Computed values

At the DFT (PBEsol) level, perovskite cesium cadmium fluoride (+3% biaxial strain in the (111) plane) shows an E_strained − E_unstrained of 7.896 meV atom⁻¹ and a mean in-plane stress σ_∥ (positive = tensile) of 2.543 GPa.
According to DFT (PBEsol), α-cristobalite germanium dioxide (+1% uniaxial strain along [110]) has an E_strained − E_unstrained of 0.054 meV atom⁻¹ and a longitudinal stress in uniaxial tension (+) or compression (−) of 0.312 GPa.
At the PET-OMAD-S (machine-learned potential) level, Ti4CN3 (P4/mmm, no. 123) (+2% uniaxial strain along [001]) shows an E_strained − E_unstrained of 5.732 meV atom⁻¹ and a longitudinal stress in uniaxial tension (+) or compression (−) of 9.311 GPa.
According to DFT (PBE), cubic barium titanate (+3.6% shear strain between [001] and [110]) has an E_strained − E_unstrained of 6.237 meV atom⁻¹ and a shearing stress of 4.274 GPa.
At the PET-OMat-S (machine-learned potential) level, CdZn4S5 (R3m) (+1% uniaxial strain along [0001]) shows an E_strained − E_unstrained of 0.687 meV atom⁻¹ and a longitudinal stress in uniaxial tension (+) or compression (−) of 1.052 GPa.
At the PBE+D3(BJ) level, beryllium chloride (BeCl2) (P-3m1, no. 164) (+0.8% uniaxial strain along [1-100]) shows an E_strained − E_unstrained of 0.287 meV atom⁻¹ and a longitudinal stress in uniaxial tension (+) or compression (−) of 0.651 GPa.
According to DFT-LDA, NbW3S7Se (Pm, no. 6) (+2% biaxial strain in the (001) plane) has an E_strained − E_unstrained of 12.33 meV atom⁻¹ and a mean in-plane stress σ_∥ (positive = tensile) of 5.448 GPa.
At the Stillinger-Weber (force field) level, 4H-zinc sulfide (+1.6% biaxial strain in the (0001) plane, other dimensions held) shows an E_strained − E_unstrained of 4.894 meV atom⁻¹ and a mean in-plane stress σ_∥ (positive = tensile) of 2.392 GPa.
According to MACE-MPA-0 (machine-learned potential), ordered Ba0.75Sr0.25O (Pm-3m, no. 221) (+4.5% uniaxial strain along [001]) has an E_strained − E_unstrained of 11.06 meV atom⁻¹ and a longitudinal stress in uniaxial tension (+) or compression (−) of 3.465 GPa.
According to DFT (PBEsol), Mg5Cd2O7 (C2/m) (-2% biaxial strain in the (001) plane) has an E_strained − E_unstrained of 8.118 meV atom⁻¹ and a mean in-plane stress σ_∥ (positive = tensile) of -6.377 GPa.
According to PET-OMAD-S+D3(BJ) (machine-learned potential), cadmium telluride (CdTe) (-1% uniaxial strain along [111]) has an E_strained − E_unstrained of 0.536 meV atom⁻¹ and a longitudinal stress in uniaxial tension (+) or compression (−) of -0.500 GPa.
According to rigid-ion Morse (force field), ordered Ge0.25Si0.75O2 (C2/m, no. 12) (-1% biaxial strain in the (010) plane) has an E_strained − E_unstrained of 2.336 meV atom⁻¹ and a mean in-plane stress σ_∥ (positive = tensile) of -4.461 GPa.
According to DFT (PBEsol), silica (SiO2) (P213, no. 198) (-2.4% uniaxial strain along [110]) has an E_strained − E_unstrained of 2.180 meV atom⁻¹ and a longitudinal stress in uniaxial tension (+) or compression (−) of -1.403 GPa.
At the MACE-MPA-0 (machine-learned potential) level, NaCl-type lanthanum arsenide (+0.5% uniaxial strain along [110]) shows an E_strained − E_unstrained of 0.216 meV atom⁻¹ and a longitudinal stress in uniaxial tension (+) or compression (−) of 0.466 GPa.
According to SevenNet-0+D3(BJ) (machine-learned potential), Ga3As2Sb (P3m1) (+6.75% shear strain between [11-20] and [1-100]) has an E_strained − E_unstrained of 7.624 meV atom⁻¹ and a shearing stress of 1.465 GPa.
At the SevenNet-l3i5 (machine-learned potential) level, Hf2TiMoSi4 (Pm, no. 6) (+2% biaxial strain in the (001) plane, other dimensions held) shows an E_strained − E_unstrained of 14.45 meV atom⁻¹ and a mean in-plane stress σ_∥ (positive = tensile) of 6.921 GPa.